amorphous In-Ga-Zn-O (In:Ga:Zn = 2:1:1), O atom (neighbours Ga at 1.87 Å (which has 5 O), In at 2.08 Å (4 O), In at 2.21 Å (5 O); 1.61 Å from the defect) at an O vacancy (charge +2; the missing O was bonded to 2 In, 1 Ga and 1 Zn; nearest metals In at 2.1 Å, Ga at 2.4 Å, In at 2.7 Å, Zn at 2.7 Å and In at 3.5 Å)
functional: LAK on r²SCAN geometries
remark: such values missed their lab check; a learned potential made the glass
¹⁷O NMR quadrupolar coupling parameter C_Q: 4.50 MHz
quadrupole asymmetry parameter η: 0.53

amorphous In-Ga-Zn-O (In:Ga:Zn = 5:1:6), O atom (bonded to 2 In and 1 Zn at 1.95 to 2.11 Å), quenched structure 6, no defects
functional: r²SCAN with semicore states
remark: such values missed their lab check; a learned potential made the glass
¹⁷O NMR quadrupolar coupling parameter C_Q: -5.06 MHz

a-InGaO (In:Ga = 1:1), O atom (of a hydroxyl; neighbours Ga at 1.87 Å (which has 4 O), Ga at 1.94 Å (5 O); H at 0.997 Å; 1.0 Å from the defect) at an O vacancy holding two H (charge +2; as one H on metal and a hydroxyl; the missing O was bonded to 3 Ga; nearest metals Ga at 1.9 Å, Ga at 2.0 Å, Ga at 2.4 Å, In at 3.3 Å and Ga at 3.3 Å)
functional: r²SCAN
remark: such values missed their lab check; a learned potential made the glass; the sign means little, as η is near 1
¹⁷O NMR quadrupolar coupling parameter C_Q: 6.38 MHz
quadrupole asymmetry parameter η: 0.89

amorphous In-Ga-Zn oxide (In:Ga:Zn = 1:2:1), O atom (bonded to 1 In, 2 Ga and 1 Zn; 2.84 Å from the defect) at an O vacancy holding one H (charge -1; as H on metal; the missing O was bonded to 1 In, 1 Ga and 1 Zn; nearest metals In at 1.6 Å, Zn at 1.9 Å, Ga at 2.1 Å, Ga at 3.1 Å and Ga at 3.3 Å)
functional: LAK on r²SCAN geometries
remark: such values missed their lab check; a learned potential made the glass; it may ionize in a larger cell; metals trap two of the electrons, and in HSE06 such forms are almost never as stable as charge +1; includes a lasting rearrangement of the glass
¹⁷O NMR quadrupolar coupling parameter C_Q: 2.27 MHz

a-GaZnO (Ga:Zn = 5:1), O atom (bonded to 3 Ga; 3.27 Å from the defect) at an O vacancy holding one H (charge -1; as H on metal; the missing O was bonded to 3 Ga; nearest metals Ga at 1.9 Å, Ga at 2.0 Å, Ga at 2.5 Å, Ga at 2.9 Å and Zn at 3.0 Å)
functional: r²SCAN
remark: such values missed their lab check; a learned potential made the glass; metals trap two of the electrons; includes a lasting rearrangement of the glass; the sign means little, as η is near 1
¹⁷O NMR quadrupolar coupling parameter C_Q: 3.73 MHz
quadrupole asymmetry parameter η: 0.92

amorphous In-Ga-Zn oxide (In:Ga:Zn = 5:1:3), O atom (bonded to 1 In, 1 Ga and 1 Zn; 2.80 Å from the defect) at interstitial H (charge -1; as H on metal; nearest metals In at 1.8 Å, In at 1.9 Å, Zn at 2.8 Å, Ga at 2.9 Å and Zn at 3.2 Å)
functional: r²SCAN
remark: such values missed their lab check; a learned potential made the glass; usually not the lowest form at this charge
¹⁷O NMR quadrupolar coupling parameter C_Q: 4.13 MHz
quadrupole asymmetry parameter η: 0.35

am-Ga2O3, O atom (bonded to 3 Ga; 2.68 Å from the defect) at interstitial H (charge +1; as a hydroxyl; nearest metals Ga at 2.3 Å, Ga at 2.4 Å, Ga at 2.7 Å, Ga at 2.7 Å and Ga at 3.0 Å)
functional: LAK on r²SCAN geometries
remark: such values missed their lab check; a learned potential made the glass
¹⁷O NMR quadrupolar coupling parameter C_Q: 5.20 MHz

a-InGaO (In:Ga = 1:5), O atom (bonded to 3 Ga; 2.83 Å from the defect) at an O vacancy holding two H (charge 0; as two H on metals; the missing O was bonded to 3 Ga; nearest metals Ga at 2.0 Å, Ga at 2.1 Å, Ga at 2.5 Å, Ga at 3.4 Å and In at 3.5 Å)
functional: r²SCAN
remark: such values missed their lab check; a learned potential made the glass
¹⁷O NMR quadrupolar coupling parameter C_Q: 4.89 MHz
quadrupole asymmetry parameter η: 0.65

a-InGaO (In:Ga = 1:2), O atom (bonded to 1 In and 2 Ga; 2.91 Å from the defect) at an O vacancy (charge 0; the missing O was bonded to 1 In and 3 Ga; nearest metals Ga at 1.6 Å, Ga at 1.7 Å, Ga at 2.3 Å, In at 2.7 Å and Ga at 3.2 Å)
functional: r²SCAN
remark: such values missed their lab check; a learned potential made the glass
¹⁷O NMR quadrupolar coupling parameter C_Q: 5.75 MHz
quadrupole asymmetry parameter η: 0.53

amorphous In-Zn oxide (In:Zn = 1:2), O atom (bonded to 4 In; 2.32 Å from the defect) at interstitial H (charge +1; as a hydroxyl; nearest metals Zn at 2.3 Å, In at 2.5 Å, In at 2.6 Å, In at 2.8 Å and In at 2.9 Å)
functional: r²SCAN
remark: such values missed their lab check; a learned potential made the glass
¹⁷O NMR quadrupolar coupling parameter C_Q: 1.25 MHz
quadrupole asymmetry parameter η: 0.89

a-InZnO (In:Zn = 5:1), O atom (bonded to 3 In and 1 Zn at 2.04 to 2.22 Å), quenched structure 5, no defects
functional: LAK on r²SCAN geometries
remark: such values missed their lab check; a learned potential made the glass; the sign means little, as η is near 1
¹⁷O NMR quadrupolar coupling parameter C_Q: 2.13 MHz

a-GaZnO (Ga:Zn = 1:1), O atom (bonded to 1 Ga and 2 Zn at 1.82 to 1.94 Å), quenched structure 3, no defects
functional: r²SCAN with semicore states
remark: such values missed their lab check; a learned potential made the glass
¹⁷O NMR quadrupolar coupling parameter C_Q: 4.48 MHz

a-InZnO (In:Zn = 2:1), O atom (bonded to 3 In and 1 Zn; 2.66 Å from the defect) at an O vacancy holding one H (charge +1; as H on metal; the missing O was bonded to 4 In; nearest metals In at 1.9 Å, In at 2.1 Å, In at 2.4 Å, In at 2.6 Å and In at 3.3 Å)
functional: r²SCAN
remark: such values missed their lab check; a learned potential made the glass; the sign means little, as η is near 1
¹⁷O NMR quadrupolar coupling parameter C_Q: -2.41 MHz
quadrupole asymmetry parameter η: 0.99

a-GaZnO (Ga:Zn = 2:1), O atom (bonded to 2 Ga and 1 Zn; 2.75 Å from the defect) at an O vacancy holding two H (charge 0; as two H on metals; the missing O was bonded to 2 Ga and 1 Zn; nearest metals Ga at 2.0 Å, Zn at 2.0 Å, Ga at 2.3 Å, Ga at 3.2 Å and Ga at 3.2 Å)
functional: LAK on r²SCAN geometries
remark: such values missed their lab check; a learned potential made the glass
¹⁷O NMR quadrupolar coupling parameter C_Q: 5.21 MHz

a-GaZnO (Ga:Zn = 1:5), O atom (bonded to 1 Ga and 2 Zn at 1.81 to 1.95 Å), quenched structure 3, no defects
functional: r²SCAN with semicore states
remark: such values missed their lab check; a learned potential made the glass
¹⁷O NMR quadrupolar coupling parameter C_Q: -4.61 MHz

amorphous In-Ga-Zn-O (In:Ga:Zn = 4:2:3), O atom (bonded to 3 In and 1 Zn; 3.27 Å from the defect) at an O vacancy with one H 3.4 Å away (charge -1; as H on metal; the missing O was bonded to 1 In, 1 Ga and 2 Zn; the metals nearest to the vacant site are In at 1.4 Å, In at 2.1 Å, In at 2.1 Å, Zn at 3.0 Å and Ga at 3.4 Å)
functional: r²SCAN
remark: such values missed their lab check; a learned potential made the glass; metals trap two of the electrons, and in HSE06 such forms are almost never as stable as charge +1
¹⁷O NMR quadrupolar coupling parameter C_Q: -2.52 MHz
quadrupole asymmetry parameter η: 0.29